Relaxed structures from a DFT study of the etch step (*O)3Si(CH3) + H2O(g) → (*O)2Si(CH3)(OH) + *OH (H2O breaking the Si-O back bond) on α-cristobalite SiO2(101) with 4.9 single silanols per nm²

They can include metastable forms, forms that only their symmetry keeps from distorting, and reference structures, such as a clean host or a free molecule. Many lattices were held, and may come from another functional. Learned potentials proposed many of the starting structures, and made any amorphous part.

A slab (1 C, 20 H, 64 O and 32 Si atoms), relaxed in r2SCAN+rVV10 with the first 40 atoms held:
117
Lattice="12.8567 0 0 -2.0524 12.6918 0 0 0 22.5" pbc="T T F"
H 7.08 2.814 6
H 3.353 5.987 6
H -0.375 9.16 6
H 8.755 12.333 6
H 1.73 0.184 6.474
H 10.859 3.357 6.474
H 7.132 6.53 6.474
H 3.405 9.703 6.474
O 5.86 1.102 7.332
O 2.133 4.275 7.332
O 11.262 7.448 7.332
O 7.535 10.621 7.332
Si 6.589 2.542 7.355
Si 2.862 5.715 7.355
Si -0.866 8.888 7.355
Si 8.264 12.061 7.355
Si 2.254 0.295 7.843
O 9.267 0.518 7.774
Si 11.383 3.467 7.843
O 5.539 3.691 7.774
Si 7.656 6.64 7.843
O 1.812 6.864 7.774
Si 3.929 9.813 7.843
O 10.941 10.037 7.774
O 0 2.816 7.898
O 9.129 5.989 7.898
O 5.402 9.162 7.898
O 1.675 12.335 7.898
Si 5.232 0.017 8.345
O 2.383 1.84 8.29
Si 1.505 3.19 8.345
O 11.512 5.013 8.29
Si 10.634 6.363 8.345
O 7.785 8.186 8.29
Si 6.907 9.536 8.345
O 4.058 11.358 8.29
O 7.806 2.577 8.414
O 4.078 5.75 8.414
O 0.351 8.923 8.414
O 9.481 12.096 8.414
Si 9.106 1.72 8.846
Si 1.654 8.068 8.849
Si 10.776 11.237 8.847
O 10.409 2.675 8.866
Si 5.375 4.89 8.851
O 6.68 5.844 8.866
O 2.954 9.026 8.865
O -0.774 12.189 8.869
O 5.285 0.641 9.831
O 1.504 3.83 9.83
O 10.687 6.983 9.833
O 6.922 10.173 9.829
O 8.923 1.13 10.336
O 5.153 4.296 10.337
O 1.479 7.504 10.349
O 10.543 10.654 10.335
Si 4.643 0.398 11.285
O 0.147 2.148 11.303
Si 0.897 3.59 11.304
O 9.209 5.34 11.251
Si 10.037 6.73 11.285
O 5.549 8.489 11.288
Si 6.301 9.923 11.297
O 1.769 11.693 11.263
O 3.621 1.606 11.603
O 9.026 7.949 11.609
O -0.129 4.767 11.704
O 5.284 11.117 11.674
Si 11.085 10.82 11.847
Si 9.43 1.342 11.855
Si 5.697 4.479 11.853
Si 1.989 7.707 11.873
O 7.168 3.832 11.997
O -0.301 10.167 11.978
O 10.899 0.699 12.075
O 3.455 7.075 12.085
O 9.582 2.907 12.231
O 5.835 6.04 12.233
O -1.62 12.383 12.246
Si 8.689 4.254 12.336
O 2.102 9.272 12.282
Si 1.212 10.615 12.324
O 5.787 0.391 12.423
Si 12.44 1.057 12.355
O 2.096 3.609 12.388
O 11.183 6.726 12.423
Si 5.003 7.419 12.383
O 7.495 9.951 12.393
O 8.391 0.598 12.832
Si 3.397 2.724 12.752
O 4.681 3.702 12.849
Si -0.313 5.933 12.832
O 0.933 6.959 12.826
Si 8.794 9.064 12.757
Si 5.082 12.254 12.829
O 10.077 10.052 12.852
O 8.855 4.896 13.82
O 1.321 11.358 13.78
O 12.571 1.665 13.878
O 5.166 8.02 13.881
H 0.617 1.873 14.166
O 3.037 1.984 14.161
H 6.069 8.123 14.208
O 8.453 8.344 14.179
H 3.365 1.08 14.255
O -0.381 5.369 14.333
H 8.812 7.458 14.315
H 9.399 4.353 14.419
H 4.123 10.755 14.502
C 4.908 11.514 14.497
H 11.811 4.714 14.61
H 1.127 10.823 14.555
H 11.318 2.658 14.7
H 5.843 11.031 14.796
O 10.782 3.347 15.15
H 4.664 12.277 15.24
H 10.845 3.156 16.091
